DFT results

hexagonal CuNiSn [#189] by DFT (PBEsol) => energy of formation 0.02 eV/atom
trigonal Hf3S5TaTe3 [#156] by HSE06 hybrid DFT (remark: doubtful: it includes the strain energy of another functional's geometry) => energy of formation -1.26 eV/atom
ScMnFe2C [P4/mmm] by OFR2 => energy of formation -0.16 eV/atom
Sn3V3C4Ge2 [Pmm2] by DFT (PBEsol) => energy of formation 0.47 eV/atom
tetragonal Cu4GaY5 [#123] by vdW-DF3-opt1 (remark: doubtful: it includes the strain energy of another functional's geometry) => energy of formation -0.34 eV/atom
tetragonal MnRuV6 [#123] by SevenNet-0 (machine-learned potential) => energy of formation -0.21 eV/atom
orthorhombic CaCoIrSi2 [#22], F222-type ordering by optPBE-vdW (remark: doubtful: it includes the strain energy of another functional's geometry) => energy of formation -0.75 eV/atom
triclinic C16Co2F24S8 [#2] by rVV10 => energy of formation -1.07 eV/atom
orthorhombic Ge2S3Sn [#59] by HSE06 hybrid DFT (remark: doubtful: it includes the strain energy of another functional's geometry) => energy of formation -0.21 eV/atom
tetragonal CuNi2PtRu4 [#99] by DFT-LDA (remark: doubtful: it includes the strain energy of another functional's geometry) => energy of formation 0.22 eV/atom
orthorhombic Ag3Cu3Ga2 [#47] by HSE06 hybrid DFT => energy of formation -0.01 eV/atom
rhombohedral AgFr3K2PSb [#160] by r2SCAN meta-GGA => energy of formation -0.41 eV/atom
tetragonal SnZn8 [#139] by MS1 => energy of formation 0.08 eV/atom
tetragonal CdPb3Se4 [#139] by DFT-LDA => energy of formation -0.50 eV/atom
SrAgTeI [P4/nmm] by HSE06 hybrid DFT => energy of formation -1.14 eV/atom
trigonal Pt2Se6Zr [#162] by DFT-LDA (remark: doubtful: it includes the strain energy of another functional's geometry) => energy of formation -0.60 eV/atom
tetragonal Ba2BrInO3 [#129] by DFT (PBEsol) => energy of formation -2.35 eV/atom
cubic AlF3Nb [#221] by DFT-LDA => energy of formation -1.67 eV/atom
trigonal MnO6PdPt [#162] by r²SCAN+rVV10 (remark: not the ground state) => energy of formation -1.02 eV/atom
ScTiPbN [P-3m1] by SCAN+rVV10 => energy of formation -1.28 eV/atom
trigonal CGe5NbSi5 [#156] by vdW-DF3-opt1 (remark: doubtful: it includes the strain energy of another functional's geometry) => energy of formation 0.35 eV/atom
tetragonal CrNiPt2 [#119] by DFT (PBEsol) => energy of formation -0.17 eV/atom
cubic AlMnNbNi [#216] by MACE-MPA-0 (machine-learned potential) => energy of formation -0.29 eV/atom
monoclinic HgMg2Se2Te [#8] by PET-OMat-S (machine-learned potential) => energy of formation -0.79 eV/atom
orthorhombic AlCsTe2 [#40] by TPSS (remark: doubtful: it includes the strain energy of another functional's geometry) => energy of formation -0.86 eV/atom
trigonal Al9N2Y3 [#164] by HSE06 hybrid DFT => energy of formation -0.36 eV/atom
tetragonal Al4Ni3Rh [#123] by r2SCAN meta-GGA => energy of formation -0.78 eV/atom
ZrPt2In5 [I4/mmm] by rMS-RPBEl (remark: doubtful: it includes the strain energy of another functional's geometry) => energy of formation -0.35 eV/atom
tetragonal Al4Ni3Ru2Ti [#99] by SevenNet-0 (machine-learned potential) => energy of formation -0.73 eV/atom
tetragonal FeGa3Ir4La2 [#115] by PET-OMat-S (machine-learned potential) (remark: not the ground state) => energy of formation -0.60 eV/atom
orthorhombic Cs3CuGe4 [#59] by DFT-LDA (remark: doubtful: it includes the strain energy of another functional's geometry) => energy of formation -0.22 eV/atom
tetragonal Ru2Sn2Sr [#139] by TM => energy of formation -0.24 eV/atom